1. wurtzite-structure AlN with 50% of its cation sites occupied by Er, single-domain, fully relaxed Al24Er24N48 supercell, one special quasi-random structure: DFT-r2SCAN (remark: not checked against measurements) piezoelectric tensor element e33 2.53 C/m², piezoelectric tensor element e31 -0.70 C/m², piezoelectric tensor element e15 -0.23 C/m², piezoelectric modulus e31,f of a laterally clamped film -2.41 C/m²
2. wurtzite AlN with Ca on 12.5% of the cation sites and Ti on 12.5% of the cation sites, stress-free, one quasi-random Al36Ca6Ti6N48 cell, single domain: r2SCAN+rVV10 (remark: not checked against measurements) piezoelectric tensor element e33 1.68 C/m², piezoelectric tensor element e31 -0.53 C/m², piezoelectric tensor element e15 -0.29 C/m², piezoelectric modulus e31,f of a laterally clamped film -1.27 C/m²
3. wurtzite ZnO with Sn on 4.17% of the cation sites and compensating vacancies on 4.17% of the cation sites, stress-free, one quasi-random Zn44Sn2O48 cell, single domain: DFT-PBEsol (remark: not checked against measurements; the gap is narrow, which makes responses unsure) piezoelectric tensor element e33 2.04 C/m², piezoelectric tensor element e31 -0.43 C/m², piezoelectric tensor element e15 -0.43 C/m², piezoelectric modulus e31,f of a laterally clamped film -1.60 C/m²
4. polar o-HfO2 with 3.12% of the cations replaced by Ba and 1.56% of the O sites left vacant as compensation, (001) thin film under -3% epitaxial strain, equal biaxial, one Hf31BaO63 SQS supercell, single-domain, Cartesian 1 along the longest lattice vector of the polar cell, 3 along +P with fluorite as the zero of polarization: DFT (LDA) (remark: not checked against measurements; functionals disagree widely) piezoelectric tensor element e33 -0.81 C/m²